Simulation summary

Compound	Functional	Remark	Result
amorphous indium aluminum tin zinc oxide (Al/(In+Al+Sn+Zn) = 0.17, Sn/(In+Al+Sn+Zn) = 0.13, Zn/(In+Al+Sn+Zn) = 0.09)	r2SCAN with HSE06's shift	a learned potential made the glass	refractive index at 633 nm 2.046
amorphous AlHfON (23.8 at.% Al, 15.8 at.% Hf, 46.5 at.% O and 13.9 at.% N)	r2SCAN with HSE06's shift	a learned potential made the glass	calculated Tauc gap 4.42 eV; refractive index at 633 nm 1.995
amorphous Ta23Nb5Te72 oxide	DFT-r2SCAN	a learned potential made the glass	static dielectric constant 24.2
amorphous zirconium hafnium lanthanum oxide (Hf/(Zr+Hf+La) = 0.35, La/(Zr+Hf+La) = 0.29)	DFT-r2SCAN	a learned potential made the glass	static dielectric constant 22.6
amorphous indium zinc tin zirconium oxide (Zn/(In+Zn+Sn+Zr) = 0.31, Sn/(In+Zn+Sn+Zr) = 0.24, Zr/(In+Zn+Sn+Zr) = 0.13)	DFT-r2SCAN	a learned potential made the glass	static dielectric constant 17.5
amorphous Hf87Al13 oxide	DFT-r2SCAN	a learned potential made the glass	static dielectric constant 17.0
amorphous Hf43La31Al26 oxynitride with 31% N	r2SCAN+rVV10	a learned potential made the glass	density 7.195 g/cm³; Young's modulus 125 GPa; mean coordination of the cations 5.61; mean bond length 2.212 Å; formation energy -2.96 eV/atom
amorphous hafnium zinc tellurium oxide (Hf/(Hf+Zn+Te) = 0.28, Zn/(Hf+Zn+Te) = 0.14)	DFT-r2SCAN	a learned potential made the glass	static dielectric constant 16.4
amorphous Se-S-Ge (29 at.% S and 25 at.% Ge, balance Se)	r2SCAN+rVV10	a learned potential made the glass	density 3.543 g/cm³; Young's modulus 13.5 GPa; mean coordination 2.50; formation energy -0.159 eV/atom
Zr-Ti-Ni glass (24 at.% Ti and 22 at.% Ni, balance Zr)	DFT-r2SCAN	a learned potential made the glass	density 6.480 g/cm³; mean coordination 12.3; mean bond length 2.995 Å; formation energy -0.0794 eV/atom
amorphous Ge$_{2}$Si$_{5}$Te$_{3}$	r2SCAN+rVV10	a learned potential made the glass	density 4.096 g/cm³; Young's modulus 48.5 GPa; mean coordination 3.40; mean bond length 2.468 Å; formation energy 0.119 eV/atom
amorphous Te-Ge-Sb-Se (28 at.% Ge, 27 at.% Sb and 6 at.% Se, balance Te)	r2SCAN with HSE06's shift	a learned potential made the glass	refractive index at 1550 nm 5.033
amorphous Ge16As15S40Se29	r2SCAN with HSE06's shift	a learned potential made the glass	refractive index at 1550 nm 2.294
amorphous Si62Al22B16 oxynitride with 34% N	r2SCAN+rVV10	a learned potential made the glass	density 2.640 g/cm³; Young's modulus 126 GPa; mean coordination of the cations 3.87; mean bond length 1.673 Å; formation energy -2.21 eV/atom
amorphous zirconium strontium oxide (Sr/(Zr+Sr) = 0.37)	r2SCAN with HSE06's shift	a learned potential made the glass	calculated Tauc gap 5.22 eV; refractive index at 633 nm 1.999
amorphous tin hafnium zinc oxide (Sn$_{0.78}$Hf$_{0.14}$Zn$_{0.08}$O$_{1.92}$)	r2SCAN with HSE06's shift	a learned potential made the glass	calculated Tauc gap 2.49 eV; refractive index at 633 nm 2.074
amorphous hafnium scandium silicon oxide (Sc/(Hf+Sc+Si) = 0.18, Si/(Hf+Sc+Si) = 0.09)	r2SCAN+rVV10	a learned potential made the glass	density 8.002 g/cm³; Young's modulus 135 GPa; mean coordination of the cations 6.09; mean bond length 2.079 Å; formation energy -3.67 eV/atom
amorphous titanium tantalum zirconium oxide (Ta/(Ti+Ta+Zr) = 0.16, Zr/(Ti+Ta+Zr) = 0.13)	r2SCAN+rVV10	a learned potential made the glass	density 4.892 g/cm³; Young's modulus 116 GPa; mean coordination of the cations 5.74; mean bond length 1.974 Å; formation energy -3.29 eV/atom
amorphous Al76Hf24 oxide	r2SCAN with HSE06's shift	a learned potential made the glass	calculated Tauc gap 5.95 eV; refractive index at 633 nm 1.790
amorphous SiBON (34.9 at.% Si, 4.8 at.% B, 27.2 at.% O and 33.2 at.% N)	DFT-r2SCAN	a learned potential made the glass	static dielectric constant 6.37
amorphous In43Sn30Ge16Ga11 oxide	r2SCAN with HSE06's shift	a learned potential made the glass	refractive index at 633 nm 2.060
amorphous hafnium yttrium niobium zirconium oxide (Y/(Hf+Y+Nb+Zr) = 0.2, Nb/(Hf+Y+Nb+Zr) = 0.16, Zr/(Hf+Y+Nb+Zr) = 0.06)	r2SCAN with HSE06's shift	a learned potential made the glass	calculated Tauc gap 4.38 eV; refractive index at 633 nm 2.121
amorphous zirconium tantalum oxide (Ta/(Zr+Ta) = 0.43)	r2SCAN+rVV10	a learned potential made the glass	density 6.678 g/cm³; Young's modulus 117 GPa; mean coordination of the cations 6.25; mean bond length 2.071 Å; formation energy -3.36 eV/atom
amorphous Se-Sb-Ge (46 at.% Sb and 6 at.% Ge, balance Se)	r2SCAN with HSE06's shift	a learned potential made the glass; this method failed a lab check: Tauc gap, between like materials	calculated Tauc gap 0.918 eV